Calculated properties

Na4Ag2SbBi in Amm2 | SevenNet-l3i5 (machine-learned potential) | shear modulus (Hill average) 9.77 GPa | Young's modulus (Hill average) 25.78 GPa | Poisson's ratio (Hill average) 0.319 | longitudinal speed of sound in a polycrystal 2.763 km/s | transverse speed of sound in a polycrystal 1.426 km/s | elastic Debye temperature 157.3 K